Crystal; Symmetry; System; Method; Remark; Result
Ta_Si in WSi2(112) (tetragonal phase, Si termination, depth 0.5 Å); -; -; rev-vdW-DF2; -; "Ta height above the topmost atoms of the clean surface -0.51 angstrom; Ta off-centering distance 0.35 angstrom; shortest Ta–Si distance 2.50 angstrom; shortest Ta–W distance 2.67 angstrom; partial charge on Ta from Bader analysis 0.79 e; maximum host-atom displacement 0.33 angstrom"
amorphous SiO2 with 4.1 OH per nm²; -; "reaction O-H* + Mo(PhEt)2 → O-Mo(PhEt)(PhEt·H)* (Mo(PhEt)2 = bis(ethylbenzene)molybdenum) at a full inhibitor layer of (dimethylamino)trimethylsilane (bound by SiMe3(NMe2) + H* → SiC3H9* + C2H7N; 2.8 per nm²), less one molecule per cell,, 1.45 nm² cell, gas at 10 Pa"; transition-state theory on r2SCAN+rVV10; "not checked against measurements; a spectator ligand has slipped on or left its metal; from a constrained structure, not a true saddle; one patch of a glass that a learned potential made; the slab has a lower form; with estimated vibrations"; "Arrhenius activation energy at 250 °C, relative to the adsorbed state 2.50 eV; log10 A (s⁻¹), reaction from the adsorbed state, 250 °C 12.7; log10 of the forward rate constant from the adsorbed state (s⁻¹) at 250 °C -11.3; log10(k_rev/s⁻¹) at 250 °C -2.5; lg of the reactive collision probability at the surface at 250 °C -22.5"
dissociation of adsorbed BHOC(CF3)(CHC(CF3)(O)) into adsorbed BOC(CF3)(CHC(CF3)(O)) and an adsorbed H atom on the (111) surface of Ir; -; -; harmonic transition-state theory on RPBE//rev-vdW-DF2; the barrier may be too low, as DFT didn't follow the whole path; "log10(kf/s⁻¹) at 200 °C 9.9; log10(kf/s⁻¹) at 300 °C 10.4; log10(kf/s⁻¹) at 400 °C 10.7; log10 of the backward rate constant in site⁻¹ s⁻¹ at 300 °C and unit coverages 5.7"
reaction AsF4(g) + e⁻ → AsF3(g) + F⁻(g); -; -; CCSD(T)//ωB97X-D3(BJ); not checked against measurements; thermochemical threshold at 0 K -1.89 eV
amorphous In-Zn oxide (In:Zn = 1:2); -; O atom (bonded to 3 In and 2 Zn at 2.10 to 2.30 Å), defect-free, quenched sample 2; DFT (r2SCAN); "such values missed their lab check; a learned potential made the glass"; "C_Q (e²qQ/h) of ¹⁷O -1.95 MHz; electric-field-gradient (EFG) asymmetry η 0.76"
AlMe2Cl adsorbed on AlN(10-10), with one OH on each top Al and one H on each top N; -; molecularly adsorbed at 1.08 per nm²; rev-vdW-DF2//r2SCAN+rVV10; "not checked against measurements; the surface is metastable, as it has a lower form"; adsorption energy relative to half a free dimethylaluminium chloride molecule, [AlMe2Cl]2 -0.93 eV
a-Si3N4 surface bearing 4.3 NH2 groups and 4.3 NH groups per nm²; -; "bis(tert-butylimido)bis(dimethylamido)molybdenum adsorbed on a full inhibitor layer of butanal (bound by butanal → C4H8O*; 0.9 per nm²), supercell area of 1.16 nm²"; optB88-vdW//r2SCAN+rVV10; "not checked against measurements; crowded by its periodic images; one patch of a glass that a learned potential made; the slab has a lower form"; molecular ΔE_ads (negative for binding) -1.61 eV
P in place of one Rh atom in the top plane of the Rh(111) surface; -; -; rev-vdW-DF2; -; "P height above the topmost atoms of the clean surface -0.21 angstrom; P off-centering distance 0.21 angstrom; shortest P–Rh distance 2.48 angstrom; partial charge on P from Bader analysis -0.07 e; maximum host-atom displacement 0.10 angstrom"
C; Fd-3m, No. 227; N_{C} defect, charge state +1, free-carrier scattering neglected, defect concentration 1 × 10²⁰ cm⁻³; PBEsol (partly with r2SCAN force constants) + T-matrix and Boltzmann transport; the same calculation in r2SCAN missed its lab check on dopants that give free carriers; "200 K lattice thermal conductivity 4250 W/mK; 400 K lattice thermal conductivity 1270 W/mK; 600 K lattice thermal conductivity 822 W/mK"
B2 LuZn; -; r2SCAN-relaxed structure; r2SCAN + Boltzmann transport with a constant mean free path; not checked against measurements; "orbital MR (B ⊥ I, Bλ = 100 T nm, three-axis average) 1.4 %; orbital MR (B ⊥ I, Bλ = 1000 T nm, three-axis average) 23 %; orbital Δρ∥/ρ0 averaged over three axes at Bℓ = 100 T·nm 0.33 %; orbital Δρ∥/ρ0 averaged over three axes at Bℓ = 1000 T·nm 6.2 %"
gas-phase electron-impact dissociative ionization CH3CHF + e⁻ → CH3CH⁺ (rearranged) + F + 2e⁻; -; parent molecule: 1-fluoroethyl radical; r2SCAN-D4//ωB97X-D3(BJ); not checked against measurements; thermochemical threshold at 0 K 12.61 eV
reaction MgH2(g) + e⁻ → MgH(g) + H⁻(g); -; -; r2SCAN-D4//ωB97X-D3(BJ); not checked against measurements; thermochemical threshold at 0 K 2.16 eV
initially unpassivated NiAl(110) with fluorine adsorbed to an areal density of 17.3 atoms/nm²; -; cell area 0.92 nm²; RPBE//r2SCAN+rVV10; "a rebuilt layer, which a real surface needn't reach; r2SCAN+rVV10 missed its lab check on level shifts"; "surface work function 5.22 eV; work function change relative to the unmodified surface 0.60 eV"
vacancy of B in free-standing monolayer h-BN; -; -; r2SCAN+rVV10+SOC; such values missed their lab check; "(0/−1) CTL above the VBM 1.72 eV; ε(0/-1) − E_vac -4.32 eV; (−1/−2) CTL above the VBM 5.56 eV; ε(-1/-2) − E_vac -0.48 eV"
CO2 adsorbate on hydroxylated hexagonal wurtzite ZnO(10-10) with surface densities of 3.0 nm⁻² terminal OH, 3.0 nm⁻² bridging OH and 3.0 nm⁻² H2O; -; molecularly adsorbed at 0.75 per nm²; r2SCAN+rVV10; at best metastable, as a reacted form is lower in r2SCAN+rVV10; "shortest nonbonded C···Zn distance between adsorbate C and surface Zn 3.27 angstrom; largest change in carbon-oxygen bond length on adsorption 0.003 angstrom"
Ru(CH2CCH2)_ads on ruthenium (0001); -; -; RPBE//rev-vdW-DF2; the same calculation in rev-vdW-DF2 missed its lab check; formation energy (reference species: Ru(s), CH4(g), H2(g)) 4.71 eV
low-density amorphous InGaZnO4 (5.24 g/cm³); -; In atom (bonded to 5 O at 2.01 to 2.48 Å), defect-free, melt-quenched sample 6; HSE06 on r2SCAN geometries; "such values missed their lab check, which had only other elements; a learned potential made the glass"; C_Q (e²qQ/h) of ¹¹⁵In 404 MHz
amorphous In-Ga-Zn oxide (In:Ga:Zn = 10:1:1); -; "O atom (bonded to 3 In; to 4 In without the defect; 2.74 Å from the defect) at an O vacancy (charge +2; the missing O was bonded to 3 In and 1 Zn; nearest metals In at 2.5 Å, In at 2.5 Å, In at 2.6 Å, Zn at 2.7 Å and In at 3.3 Å)"; DFT (r2SCAN); "not checked against measurements; a learned potential made the glass; without the cell's charged background, about 0.2 eV higher per unit of positive charge; with the core hole its sign may differ"; "initial-state O 1s core-level binding energy shift relative to the O average in the defect-free film -0.12 eV; initial-state chemical shift of the O 1s XPS binding energy from the same atom's defect-free value -0.17 eV"
GeF3-GeH3 + H2O2 reaction in water (Ge–Ge bond oxidation, Ge cluster model); -; 1 M etchant, +3 explicit H2O, multi-step oxidation; ωB97M-V/SMD//B3LYP-D4; "this method missed its lab check; no saddle was found, so a constrained structure stands in for it"; electronic energy of the third transition state (Ge–O bond breaking with hydrogen transfer) with respect to the isolated reactants 1.2 kJ mol⁻¹
amorphous HfO2 with 6.7 OH per nm²; -; "reaction O-H* + HfCp2Me2 → O-Hf(C5H5)Me2* + CpH (HfCp2Me2 = bis(cyclopentadienyl)dimethylhafnium) at a full inhibitor layer of aniline (bound by aniline + OH* → C6H6N* + H2O; 4.2 per nm²), less one molecule per cell,, 1.19 nm² cell"; r2SCAN+rVV10; "not checked against measurements; a surface atom is drawn up, over an unknown barrier; an unconfirmed saddle; one patch of a glass that a learned potential made"; "apparent barrier (transition state vs. separated reactants) 2.00 eV; surface reaction barrier starting from the adsorbed state 2.79 eV; ΔE‡ shift of the TS level by the inhibitor (inhibited − uninhibited, best site on each) 2.03 eV"
rock salt GaN with Sc on 50% of the cation sites; -; stress-free, one quasi-random Ga24Sc24N48 cell; DFT (PBEsol); -; a lattice parameter 4.358 angstrom
bare TiN(100) surface; -; reaction benzaldehyde → C7H5O* + H* (by C-H scission, on the surface's metal atoms), supercell area of 1.16 nm²; r2SCAN+rVV10; -; "C–H separation at the saddle point for the bond that breaks 2.08 angstrom; lower bound on the imaginary frequency along the reaction coordinate at the transition state 119 1/cm; ZPE contribution to the energy of the transition state measured from the separated reactants -0.16 eV"
m-ZrO2; -; O_{i}-O_{i} associate, spin-1/2 center with charge +1 and roughly C1 symmetry; r2SCAN on HSE06 geometries; -; "total net spin on oxygen atoms 1.02 electrons; total net spin on zirconium atoms -0.02 electrons"
Si(100)-(2×1) with H-Si-Si-H surface dimers (one H per dimer atom); -; reaction Si-H* + Si2Cl6 → Si-Si(SiCl3)Cl2* + HCl, supercell area of 1.18 nm²; optB88-vdW//r2SCAN+rVV10; not checked against measurements; "energy change of reaction from isolated reactants to adsorbed products 0.16 eV; reaction energy from the separated reactants to the separated products 0.19 eV; ΔE_des (gaseous product) 0.02 eV"
ZrO2 in the monoclinic P21/c phase with cation-site fractions of 6.25% Y and 3.12% Si and a compensating O-site vacancy fraction of 1.56%; -; fully relaxed, single Zr29Y2SiO63 SQS; r2SCAN+rVV10; not checked against measurements; average ion-clamped dielectric constant ε∞ 4.71
a single Bi adatom on bare α-Al2O3(0001); -; unreacted with the surface; r2SCAN+rVV10; this method missed its lab check; energy required to remove the adatom from the surface to vacuum as a free atom 0.89 eV
one added water molecule (whole or as two hydroxyls) in amorphous In-Ga-Zn oxide (In:Ga:Zn = 1:1:4); -; at a site beside a void where it rests at charge 0 as two hydroxyls, with O bonded to Zn at 2.06 Å, Zn at 2.07 Å, Zn at 2.14 Å, and O bonded to Ga at 2.02 Å, Zn at 2.03 Å, Zn at 2.24 Å; hybrid DFT (HSE06); "a learned potential made the glass; not checked against measurements, and a related check on crystals missed; one site in one model"; energy of two hydroxyls relative to the intact molecule -0.60 eV
the gas-phase reaction SiCl(CH3)3 + Si(CH3)(OSiH3)3 → Si(CH3)4 + SiCl(OSiH3)3; -; "second reactant: a molecular model of a methyl; surface modeled: a low-k organosilicate"; transition-state theory with Eckart tunneling on r2SCAN-D4//ωB97X-D3(BJ); "not checked against measurements; another of the model's groups binds in the highest saddle, which may lie too low"; "log₁₀[k∞(100 °C)/(cm³ molec⁻¹ s⁻¹)] -46.8; log₁₀[k∞(200 °C)/(cm³ molec⁻¹ s⁻¹)] -40.3; log₁₀[k∞(300 °C)/(cm³ molec⁻¹ s⁻¹)] -36.0; log₁₀[k∞(400 °C)/(cm³ molec⁻¹ s⁻¹)] -33.0"
wurtzite GaN alloyed with Mg and Nb at 16.7% and 8.33% of the cation sites, respectively; -; zero stress, one Ga36Mg8Nb4N48 special quasirandom structure (SQS), single-domain; r2SCAN+rVV10; not checked against measurements; "elastic stiffness constant C11 307 GPa; elastic stiffness constant C12 129 GPa; elastic stiffness constant C13 103 GPa; elastic stiffness constant C33 310 GPa; elastic stiffness constant C44 82 GPa"
MoF4_ads on molybdenum (321); -; -; rev-vdW-DF2; "this method missed its lab check on binding energies; some starts fell apart, so it may be short-lived"; "harmonic-oscillator adsorption free energy at 10 Pa, 200 °C -3.73 eV; harmonic-oscillator adsorption free energy at 10 Pa, 300 °C -3.43 eV; harmonic-oscillator adsorption free energy at 10 Pa, 400 °C -3.12 eV"
gaseous GaOCl⁺; -; doublet, cation of: chlorooxogallium; ωB97X-D3(BJ); -; "harmonic frequency ω_1 (of 4 modes, lowest first) 140 1/cm; harmonic frequency ω_2 (of 4 modes, lowest first) 145 1/cm; harmonic frequency ω_3 (of 4 modes, lowest first) 505 1/cm; harmonic frequency ω_4 (of 4 modes, lowest first) 790 1/cm"
clean Ge(100) p(2×2) with asymmetric dimers; -; etch step Cl2(g) → 2 Cl (each on 1 Ge) (Cl2 breaking its Cl-Cl bond), cell area 1.28 nm²; RPBE//r2SCAN+rVV10; not checked against measurements; reaction energy referenced to the separated reactants -3.48 eV